{"formula": "Ru5Rh", "sg": "C2/m", "case": "(100) surface, 13.1 Å film", "xc": "PET-OMat-S (machine-learned potential)", "specific surface energy [J/m2]": 2.5}
{"formula": "Hg₄Te₃Se", "sg": "P4̄3m, No. 215", "case": "Sb replacing Te, 16.7% Sb doping", "xc": "PBEsol", "computed electronic gap between occupied and empty levels [eV]": 0.000}